Calculations on SnSiO4 (space group Pnc2) with MACE-MPA-0 (machine-learned potential) yield a bulk modulus of 137 GPa.
With MACE-MPA-0 (machine-learned potential), we obtain for MoW2ReO12 (space group P4mm) a volume of 14 Å³ per atom.
Calculations on AlGa3P3As (space group Cm) with PBE yield a volume of 22 Å³ per atom.
Calculations on Ga substituting for Ni in Fe2CoNi2 (space group I4/mmm) (1 in 10) with r2SCAN (remark: doubtful: it includes the strain energy of another functional's geometry) yield a substitution energy of -0.6 eV.
Calculations on a 2D sheet of TiHf2S6 (space group C2/m) (layer count 1) with LDA yield a cleavage energy of 0.3 J/m².
Calculations on the (11-20) surface of ScAlO3 (space group R3c) (10.1 Å film) with PBEsol yield a surface energy of 1.6 J/m².
With LDA, we obtain for InAlSeTe (space group Pm) an electron effective mass of 0.12 electron masses.
With PBEsol, we obtain for a neutral missing Sr atom in Hf3Sr2BaO9 (space group P4/mmm) (supercell size: 30 atoms, reference: pure elements) a formation energy of 8.6 eV.
With LDA, we obtain for a (001) film of NiSi (about 11 Å thick, with Pt for the outermost Ni) a density of states within about 0.2 eV of the Fermi level of 0.324 states/eV per atom.
Calculations on Bi substituting for Se (next to 3 W) in TaWS3Se (space group P3m1) (1 in 6) with LDA (remark: doubtful: it includes the strain energy of another functional's geometry) yield a substitution energy of 2.3 eV.
With PBEsol, we obtain for Ga5P2As3 (11-20) (space group R3m) (5.9 Å thick film) a surface energy of 0.8 J/m².
Calculations on ZnHgSe2 (space group R3m) with PBE+D3(BJ) (remark: doubtful: it includes the strain energy of another functional's geometry) yield a formation energy of -0.4 eV per atom.